Simulation summary

Within r²SCAN, Ti10Ge3As3 (P-62m) is found to have a Ti 3d orbital occupancy per atom of 3.0, a normalized first moment of the occupied Ti 3d projected density of states about EF of -1.86 eV, a Ge 4s orbital occupancy per atom of 1.4, a normalized first moment of the occupied Ge 4s projected density of states about EF of -9.45 eV, a Ge 4p orbital occupancy per atom of 3.2 and a normalized first moment of the occupied Ge 4p projected density of states about EF of -3.32 eV. Within HSE, BiMgCo3O8 (R-3m) is found to have a calculated bandgap of 1.0 eV. Cr₂Pt₉Zn (#123) was studied in r²SCAN, where its cell volume per atom equals 15 Å³/atom. V₄Mo₃Ru (#123) was studied in r²SCAN, where its average net Bader charge per V atom equals 0.78 e, its average net Bader charge per Mo atom equals -0.55 e and its average net Bader charge per Ru atom equals -1.44 e. Hf3Zr4TiN8 (R-3m) was studied in r²SCAN, where its Im ε_inter at ħω = 3 eV equals 1.1 and its Im ε_inter at ħω = 5 eV equals 4.1. Within r²SCAN, Hf₂V₃P₂ (#12) is found to have a N(EF) with SOC of 0.43 per eV per atom and a binding energy per atom relative to free atoms (SOC included) of 5.59 eV per atom. Mg2ZnGa3 (Cm) was studied in r²SCAN, where its reflectance at 450 nm equals 74 %, its reflectance at 550 nm equals 70 %, its reflectance at 633 nm equals 68 % and its reflectance at 650 nm equals 68 %. Within r2SCAN shifted to the HSE06 gap, Li₂EuSiO₄ (#152) is found to have a zero-frequency electronic refractive index of 1.75, an electronic contribution to the dielectric constant of 3.05, an optical constant n at 589 nm of 1.80, a zero-frequency electronic birefringence Δn(0) of 0.012, a birefringence (λ = 589 nm) of 0.028 and a photon energy at which the direct absorption coefficient reaches 1 μm⁻¹ of 2.54 eV. Within r2SCAN+rVV10 shifted to the HSE06 gap, elemental nitrogen (N) (#167) is found to have a photon energy at which the direct absorption coefficient reaches 1 μm⁻¹ of 9.81 eV, a calculated onset–gap separation (E_onset − E_gap) of 0.18 eV, a photon energy at which the direct absorption coefficient reaches 10 μm⁻¹ of 10.60 eV, a coefficient of direct absorption for 589 nm light of 0.00 per μm and an ideal solar conversion efficiency of a 0.5 micron thick PV cell without phonon-assisted absorption of 0.0 %. Within HSE, Na₃IrCl₇ (#8) is found to have a max. abs. magnetic moment per Ir atom (within atomic spheres) of 0.59 μ_B. Within r2SCAN+U, Ba₂FeTiO₆ (#225) is found to have an O 2p orbital occupancy per atom of 5.1 and a centre of gravity of the occupied O 2p states with respect to the top of the valence band of -2.06 eV. Within r2SCAN+rVV10 shifted to the HSE06 gap, TlCuScCl₆ (#5) is found to have a zero-frequency electronic refractive index of 1.92, an electronic contribution to the dielectric constant of 3.68, an optical constant n at 589 nm of 2.07, a zero-frequency electronic birefringence Δn(0) of 0.157, a birefringence (λ = 589 nm) of 0.313 and a photon energy at which the direct absorption coefficient reaches 1 μm⁻¹ of 2.39 eV.